Computed values

We ran r²SCAN+rVV10 on the reaction O-As(NMe2)2* + H2O → O-As(NMe2)(OH)* + HNMe2 (co-reactant's ligand exchange; following O-H* + As(NMe2)3 → O-As(NMe2)2* + HNMe2; the grafted As is bonded to one O of the surface) on α-cristobalite SiO2(101) surface with 4.9 single silanol groups/nm² (computational cell spanning 1.63 nm^2) and found that its ZPE correction to the activation energy relative to the adsorbed state is 0.01 eV, its zero-point energy of the transition state relative to that of the isolated reactants is 0.11 eV, its ZPE contribution to the adsorption energy of the intact reactant is 0.10 eV and its ZPE(separated products) − ZPE(separated reactants) is 0.07 eV.
We ran r²SCAN+rVV10 on the reaction O-H* + O-AlMe2* → (O)2AlMe* + CH4 (later ligand exchange; following O-H* + AlMe3 → O-AlMe2* + CH4; the grafted Al is bonded to one O and one OH of the surface) on hydroxylated monoclinic HfO2(-111), with 2.3 terminal OH and 2.3 bridging OH per nm² (1.31 nm² cell) and found that its ΔE_ZPE for the activation barrier is -0.13 eV and its zero-point correction to ΔE_rxn to the separated products is -0.04 eV.
When the reaction BCl3(g) → BCl2* + Cl* (dissociative adsorption; BCl2 goes to the Ge rest atom and Cl to the Ge adatom) at an adatom and the nearest rest atom (bare Ge and bare Ge) on clean Ge(111)-2×2 with adatoms (1.66 nm² cell) is calculated with r²SCAN+rVV10, the ZPE correction to the activation barrier, relative to the adsorbed state is -0.01 eV, the ΔZPE of the transition state relative to the separated reactants is 0.00 eV, the change in zero-point energy on adsorption, before reaction is 0.01 eV and the ZPE contribution to the overall reaction energy, from the separated reactants to the product is 0.02 eV.